Simulation summary

Ba3PuTi2O9 (space group P-3m1) by r2SCAN meta-GGA → magnetic moment 0.00 μB/atom
Y2InAl (space group P4/mmm) by r2SCAN meta-GGA → atomic volume 25.0 Å^3/atom
C₁₄H₁₈BrNO₃S (space group P1̄, #2) by r2SCAN+rVV10 → ⟨q_Bader⟩(C) 0.04 e, ⟨q_Bader⟩(H) 0.04 e, ⟨q_Bader⟩(O) -1.16 e, ⟨q_Bader⟩(N) -0.68 e, ⟨q_Bader⟩(S) 3.03 e, ⟨q_Bader⟩(Br) -0.16 e
C13H22B2N2Zn (space group P-1) by r2SCAN+rVV10 shifted to the HSE06 gap → refractive index in the long-wavelength limit 1.74, electronic part of the relative permittivity (εel) 3.01, real part of the complex refractive index at 589 nm 1.77, double refraction at long wavelengths 0.156, optical anisotropy Δn (589 nm) 0.171, Abbe number Vd 29
Zr₂V₃Fe (space group R3̄m, #166) by r2SCAN meta-GGA → ⟨q_Bader⟩(Zr) 1.08 e, ⟨q_Bader⟩(V) -0.18 e, ⟨q_Bader⟩(Fe) -1.63 e
Ba3Ca2Bi4 (space group C2/m) by r2SCAN+rVV10 → electric field gradient Vzz at Ca -1.54 ×10²¹ V/m², EFG asymmetry parameter η at the Ca site 0.49, size of the Ca NMR quadrupolar coupling CQ 1.52 MHz, highest Ca NQR frequency 0.317 MHz
Ag₂MgCrF₇ weberite by HSE06 hybrid DFT → computed band gap 3.96 eV
Cs₂MgCrBr₆ (space group C2/m, #12) by r2SCAN+U+rVV10 → magnetization 0.15 T
CrPt₂Au (space group P4/mmm, #123) by r2SCAN meta-GGA → magnetic moment at the Cr site 3.37 Bohr magnetons, magnetic moment at the Pt site -0.08 Bohr magnetons, magnetic moment at the Au site 0.04 Bohr magnetons
Zr₅RuSb₃ (space group P6₃/mcm, #193) by r2SCAN meta-GGA → Zr 4d orbital occupancy per atom 3.2, centre of gravity of the occupied Zr 4d states with respect to the Fermi energy -2.21 eV, Ru 4d orbital occupancy per atom 7.3, centre of gravity of the occupied Ru 4d states with respect to the Fermi energy -2.48 eV, Sb 5s orbital occupancy per atom 1.5, centre of gravity of the occupied Sb 5s states with respect to the Fermi energy -10.33 eV
YCu₂Br₆ (space group C2/c, #15) by r2SCAN+U+rVV10 → electric field gradient Vzz at Y -2.00 ×10²¹ V/m², EFG asymmetry parameter η at the Y site 0.81, electric field gradient Vzz at Cu -5.08 ×10²¹ V/m², EFG asymmetry parameter η at the Cu site 0.75, size of the Cu NMR quadrupolar coupling CQ 27.0 MHz, highest Cu NQR frequency 14.7 MHz
Sc₆RuGe₂ (space group P6̄2m, #189) by r2SCAN meta-GGA → atomic volume 20.4 Å^3/atom
Re₃Fe₂ (space group P4₁32, #213) by r2SCAN meta-GGA → G-modulus 67.5 GPa, Young's modulus of elasticity 188 GPa, Poisson's ratio 0.39, crystal density 16.8 g/cm³, inverse volume compressibility 288 GPa, AU 0.01
InGeIrO₆ (space group P3̄1c, #163) by r2SCAN meta-GGA → electron DOS mass mde 6.1 mₑ, conduction band effective density of states Nc at 300 K 3.8e+20 cm^-3, energy difference from the first conduction band to the next with the same spin 0.10 eV, effective hole mass 1.1 mₑ, m*_DOS,h 5.2 mₑ, effective density of states at the valence band edge at 300 K 3e+20 cm^-3
Ti₄NiRu₃ (space group Pmmm, #47) by r2SCAN meta-GGA → elastic tensor component C11 381 GPa, elastic tensor component C12 135 GPa, elastic tensor component C13 130 GPa, elastic tensor component C22 336 GPa, elastic tensor component C23 154 GPa, elastic tensor component C33 338 GPa
V₄O₃F₉ (space group P1, #1) by r2SCAN+U → B/G ratio 0.67, longitudinal wave velocity 5.07 km/s, shear-wave speed cs 3.58 km/s, average sound velocity 3.88 km/s, Debye temperature θD 498 K, minimum lattice contribution to the thermal conductivity 1.3 W m-1 K-1
La₃SnS₂ (space group Immm, #71), 119Sn Mössbauer effect by r2SCAN+rVV10 → δ(Sn) relative to CaSnO₃ or SnO₂ 2.04 mm/s, quadrupole splitting (QS) at the Sn site -0.35 mm/s, electric field gradient Vzz at Sn 4.25 ×10²¹ V/m², EFG asymmetry parameter η at the Sn site 0.05
AgNb2Se4 (space group P3m1) by r2SCAN+rVV10 → bare plasma frequency ωpl 2.34 eV, Fermi velocity vF (rms) 2.92 ×10⁵ m/s, resistivity–mean free path product (ρλ) 27.0 ×10⁻¹⁶ Ω m², minimum unscreened plasma frequency 1.43 eV, Drude plasma energy (maximum over directions) 2.68 eV, resistivity–mean free path product along the best axis 20.8 ×10⁻¹⁶ Ω m²
KNa₂IrN₂ (space group Pnnm, #58) by r2SCAN meta-GGA → cohesive energy with SOC 3.33 eV/atom
La5Cu2Au5 (space group C2/m) by r2SCAN meta-GGA → ⟨q_Bader⟩(La) 1.52 e, ⟨q_Bader⟩(Cu) -0.42 e, ⟨q_Bader⟩(Au) -1.35 e
FeNiP (space group P6̄2m, #189) by r2SCAN meta-GGA → normalized volume derivative of the magnetic moment, (V/M)(dM/dV) 1.29, inverse volume compressibility 168 GPa
LaFeRhSi2 (space group I-4m2) by r2SCAN meta-GGA → nearest-neighbour Fe–Si distance 2.38 angstrom, nearest-neighbour Rh–Si distance 2.38 angstrom, nearest-neighbour La–Si distance 3.21 angstrom
Sr₂SnN₂ (space group Cmce, #64) by HSE06 hybrid DFT → computed band gap 0.00 eV
Rb₃TlW₂S₈ (space group P3̄m1, #164) by HSE06 hybrid DFT → computed band gap 2.40 eV